Simulation summary

## wurtzite AlN with Zn on 2.08% of the cation sites and O on 2.08% of the anion sites, zero external stress, single Al47ZnN47O SQS cell, lowest-lying free (unconstrained) switching path found, 48-f.u. cell
LDA results
remark: not checked against measurements
polarisation switching barrier: 93.2 meV per formula unit

## InGaZnO4 (amorphous, quench rate = 270 K/ps), O atom (bonded to 1 In, 1 Ga and 1 Zn; 3.08 Å from the defect) at an O vacancy holding one H (charge +1; as H on metal; the missing O was bonded to 1 In, 1 Ga and 2 Zn; nearest metals Ga at 1.9 Å, In at 2.2 Å, Zn at 2.3 Å, Zn at 2.5 Å and Zn at 3.6 Å)
LAK on r2SCAN geometries results
remark: such values missed their lab check; a learned potential made the glass; includes a lasting rearrangement of the glass; the sign means little, as η is near 1
nuclear quadrupole coupling constant C_Q of ¹⁷O: 3.44 MHz

## free-standing (101) slab of polar orthorhombic (Pca21) HfO2 with 16 cation layers, c as the polar axis, unpassivated, surface polarity assigned as cleaved
one-shot HSE06 on r2SCAN+rVV10 orbitals and geometries results
remark: not checked against measurements; the film left that phase as it relaxed, and what it became depends on the search; the phase may yet survive in DFT; a lower form may have been missed; the k-mesh can miss a band edge
ionization potential (IP) on the positive-polarization side: 6.23 eV
IP (P⁻ surface): 6.55 eV
E_ea (positively polarised face): 1.85 eV
EA of the negatively polarized surface: 2.17 eV
theoretical electronic band gap (counting any surface states): 4.4 eV

## Si(111):H with one H per top Si, etch step (*Si)Ge(OH)3 → *Si(OH) + Ge(OH)2(g) (Ge(OH)2 leaving), simulation cell with a 1.15 nm² cross-section parallel to the surface
ωB97M-V//r2SCAN+rVV10 with a CCSD(T) cluster correction results
remark: r2SCAN+rVV10 missed its lab check on desorption
reaction energy including product desorption: 0.49 eV
E_des of the gaseous product: 0.41 eV

## a-SiO2 surface at a coverage of 4.1 OH/nm², band of the bend of OH bonded to Si (the highest in wavenumber of 4 such; one mode per cell) at the reacting site before the step O-H* + Hf(NEtMe)4 → O-Hf(NEtMe)3* + HNEtMe, cell covering 1.5 square nanometres
r2SCAN+rVV10 results
remark: such values missed their lab check in r2SCAN+rVV10; one small patch, and a learned potential made the glass
ν̃_harm: 1142 cm^-1
ω_harm (D in place of H): 856 cm^-1

## atomic nitrogen adsorbed on ruthenium (10-15)
RPBE//rev-vdW-DF2 results
remark: the same calculation in rev-vdW-DF2 missed its lab check
formation energy (reference species: NH3(g), H2(g)): 0.08 eV

## elementary step C2H4* + O* → CH2CH* + OH* on Mo(111)
harmonic transition-state theory on optB88-vdW//rev-vdW-DF2 results
remark: the same calculation in rev-vdW-DF2 missed its lab check on barriers
log10 of the forward rate coefficient in s⁻¹ per surface site at 200 °C, for unit coverages of the reactants: 1.6
log10 of the forward rate coefficient in s⁻¹ per surface site at 300 °C, for unit coverages of the reactants: 3.5
log10 of the forward rate coefficient in s⁻¹ per surface site at 400 °C, for unit coverages of the reactants: 4.9
common logarithm of the rate constant of the back reaction in s⁻¹ per site, at 300 °C and unit coverages: 7.9

## monoclinic ZrO2, point defect Re_Zr, total magnetic moment 2 μB for q = +1 and 3 μB for q = 0
r²SCAN results
remark: a lower electronic state was found; the host also self-traps holes; such values missed their lab check
0 K emission peak width (FWHM) for capture of a VBM hole by the 0 charge state: 0.45 eV

## cleavage of the Al–N bond by aqueous HF2⁻ in the Al(OH)2(H2O)-NHAl(OH)2(H2O) cluster model of AlN, explicit solvation by 3 further H2O, 1 mol dm⁻³ etchant, mechanism in which the metal first coordinates the new ligand
DLPNO-CCSD(T)/CBS//B3LYP-D4 plus ωB97M-V/SMD solvation results
remark: this method missed its lab check; includes the metal's uptake of water; the metal may hold too few waters; forms with a further bridge, which can be much lower, were left out
free energy of the product complex with respect to the isolated reactants at 25 °C: -108.7 kJ mol⁻¹